tetragonal CoMnPrGe2 (I-4m2, #119) by r2SCAN → bulk modulus 95 GPa
orthorhombic CaB2C4 (Amm2, #38) by r²SCAN+rVV10 → bulk modulus 148 GPa